Simulation summary

m-HfO2, Zr-O pair (Zr_{Hf}–O_{i}), charge 0, on the O site with 3 Hf at 2.04 to 2.14 Å, atom: Zr with 8 O at 2.08 to 2.31 Å, part of the defect | PBEsol ΔSCF on r²SCAN geometries (remark: such values missed their lab check, which had only other elements) | core-level Zr 3d binding-energy shift (relative to Zr on Hf's site at charge 0) 0.21 eV
ligand-to-surface H transfer converting Ru(CH3CH(CH2)CH3)Cl(CO)3* to Ru(CH3C(CH2)CH3)Cl(CO)3* + H* on RuAl(100) (Al-terminated) | harmonic transition-state theory on rev-vdW-DF2 (remark: this method missed its lab check on barriers; the barrier may be too low, as DFT didn't follow the whole path; a much lower path may exist; no saddle was found on the path) | log10 of the forward rate constant in s⁻¹ (200 °C) 0.4 | log10 of the forward rate constant in s⁻¹ (300 °C) 2.6 | log10 of the forward rate constant in s⁻¹ (400 °C) 4.2 | log10 of the backward rate constant in s⁻¹ (300 °C, per site at unit coverages) 5.2
amorphous In-Ga-Zn oxide (In:Ga:Zn = 1:3:2), O atom (bonded to 3 Ga; 2.88 Å from the defect) at an O vacancy (charge +2; the missing O was bonded to 1 In and 2 Ga; nearest metals Ga at 2.3 Å, In at 2.3 Å, Ga at 2.8 Å, Ga at 3.2 Å and Ga at 3.2 Å) | r2SCAN (remark: not checked against measurements; a learned potential made the glass; without the cell's charged background, about 0.2 eV higher per unit of positive charge; with the core hole its sign may differ) | initial-state O 1s binding-energy shift (relative to its element's mean in the defect-free film) 0.88 eV | initial-state O 1s binding-energy shift (relative to the same atom without the defect) 0.14 eV
SiTi (space group Pnma), O_{i} diffusion, parallel to [010], where diffusion is fastest, H2O and H2 partial pressures of 1 bar each, dilute-solution approximation, ignoring compound formation | r²SCAN+rVV10 + harmonic transition-state theory on rescaled r²SCAN geometries and vibrations (remark: not checked against measurements) | log10 of the permeability in atoms/(m s) (100 °C) -1.4 | log10 of the permeability in atoms/(m s) (400 °C) 8.2 | log10 of the permeability in atoms/(m s) (800 °C) 12.8
β-phase Si3N4(0001) covered by 6.0 OH and 6.0 NH per nm², methoxo(methyl)bis(methylcyclopentadienyl)hafnium adsorbed, 1.50 nm² of surface per supercell | r²SCAN+rVV10 (remark: the slab has a lower form) | shortest distance from the molecule's O to the surface's H 1.55 Å | elongation of the molecule's most stretched Hf-O bond on adsorption 4 % | net Bader charge of the adsorbed molecule 0.07 e
Al substituted at the Ti position in non-crystalline Ti42C17N41, arithmetic mean over sites | PBEsol on r²SCAN geometries (remark: not checked against measurements; a learned potential made the glass; sites were chosen for an easy hop of the host's atom) | binding energy to a neighbouring Ti vacancy (positive if they attract) 0.06 eV | barrier to hop into a neighbouring Ti vacancy 0.92 eV | activation energy of the vacancy hop relative to Ti's own (barrier difference less binding) -0.69 eV
Σ37 (610)[001] symmetric tilt grain boundary in CsCl-type NiAl | PBEsol + Landauer transport (remark: the same calculation in r2SCAN missed its lab check on pure metals' clean boundaries) | specific resistance 0.458 fΩ m² | mean electron reflection probability 31.3 % | Landauer conductance per area 0.6828 ×10¹⁵ S/m²
amorphous phase of InGaZnO4 (3 K/ps quench), Ga atom (bonded to 4 O; 3.58 Å from the defect) at interstitial H (charge -1; as H on metal; nearest metals In at 1.8 Å, Zn at 1.9 Å, Zn at 2.1 Å, Zn at 2.3 Å and In at 3.2 Å) | r2SCAN (remark: not checked against measurements; a learned potential made the glass; usually not the lowest form at this charge; includes a lasting rearrangement of the glass; without the cell's charged background, about 0.2 eV higher per unit of positive charge; with the core hole its sign may differ) | initial-state Ga 1s binding-energy shift (relative to its element's mean in the defect-free film) 0.14 eV | initial-state Ga 1s binding-energy shift (relative to the same atom without the defect) 0.12 eV
NiAs-type PtSb, geometry optimized at the r²SCAN level | HSE06 | ballistic conductance per area (across the (0001) plane) 0.704 ×10¹⁵ S/m² | ballistic conductance per area (across the (10-10) plane) 0.675 ×10¹⁵ S/m² | ballistic conductance per area (across the (11-20) plane) 0.685 ×10¹⁵ S/m² | ballistic conductance per area (across the (10-11) plane) 0.671 ×10¹⁵ S/m²
HF(a) → F(a) + H(a) on the Mo(110) surface predosed with carbon to a coverage of 11.6 atoms/nm², slab area 1.12 × 10⁻¹⁴ cm² per cell | r²SCAN+rVV10//rev-vdW-DF2 (remark: the same calculation in rev-vdW-DF2 missed its lab check on clean surfaces' barriers; the surface itself rearranges; the layer rearranges into a lower form than its reference; an adsorbed state may be short-lived; the layer has a lower arrangement that the search missed; counts from the reactant's rearranged layer; the search may have missed a lower arrangement of the layer; may include a further rebuilding of the surface) | activation barrier from the adsorbed reactant 0.47 eV
amorphous In-Ga-Zn-O (In:Ga:Zn = 5:1:3), In atom (with a share of the trapped electrons; neighbours O at 2.11, 2.14, 2.16 and 2.16 Å; nearest metal In at 2.80 Å; 5.32 Å from the defect) at interstitial H (charge -1; as a hydroxyl; nearest metals Ga at 2.4 Å, Ga at 2.6 Å, Zn at 2.6 Å, In at 2.7 Å and In at 2.8 Å) | HSE06 ΔSCF on r²SCAN geometries (remark: not checked against measurements; a learned potential made the glass; it may ionize in a larger cell; metals trap two of the electrons, and in HSE06 such forms are almost never as stable as charge +1; includes a lasting rearrangement of the glass; without the cell's charged background, about 0.2 eV higher per unit of positive charge) | core-level In 3d binding-energy shift (relative to its element's mean in the defect-free film) -0.72 eV
HfO2:(Gd,F) in the polar Pca2₁ phase, 6.25% cation-site Gd and 3.12% anion-site F, stress-free, Hf30Gd2O62F2 SQS supercell, one configuration | r²SCAN+rVV10 | mean Born effective charge of Gd 4.04 e | mean Born effective charge of Hf 5.18 e | mean Born effective charge of O -2.58 e | mean Born effective charge of F -1.56 e
O2Zr (space group Pca2_1), interstitial Ru atom (Ru_{i}) | HSE06 (remark: a lower state may be missing; less sure for a partly filled d or f shell; the host's gap may be too narrow; this method missed its lab check) | transition level above valence band (+4/+3) 1.11 eV | transition level below conduction band (+4/+3) 4.42 eV | transition level above valence band (+3/+2) 1.84 eV | transition level below conduction band (+3/+2) 3.69 eV | transition level above valence band (+2/0) 3.62 eV | transition level below conduction band (+2/0) 1.90 eV
the gas-phase dissociation ZrCl2I⁻ → ZrCl2 + I⁻ | ωB97M-V//ωB97X-D3(BJ) (remark: not checked against measurements; a ground state's spin is unsure) | dissociation energy at 0 K 2.36 eV
aqueous conversion of [Te(OH)3(H2O)2]⁺ (square pyramidal, singlet) to [Te(OH)3(H2O)3]⁺ (octahedral, singlet), balanced with H2O(l) | ωB97M-V/SMD//B3LYP-D4 with 12 explicit outer waters and a learned potential's vibrations (remark: not checked against measurements; unsure by about 10 kJ/mol) | standard Gibbs energy change at 25 °C 11.0 kJ/mol
amorphous WO3 with 4.1 OH/nm² (model of the native oxide on W), reaction OH* + AcOH → OAc* + H2O (AcOH = acetic acid), at a gas pressure of 10 Pa, in a 1.46 nm² simulation cell | transition-state theory on r²SCAN+rVV10 (remark: this method missed its lab check on sticking probabilities; from a constrained structure, not a true saddle; one patch of a glass that a learned potential made; with estimated vibrations) | Arrhenius activation energy of the reaction from the adsorbed state (250 °C) 1.21 eV | log10 of the prefactor of the reaction from the adsorbed state in s⁻¹ (250 °C) 14.1 | log10 of the rate constant of the reaction from the adsorbed state in s⁻¹ (250 °C) 2.4 | log10 of the reaction probability per collision (250 °C) -5.3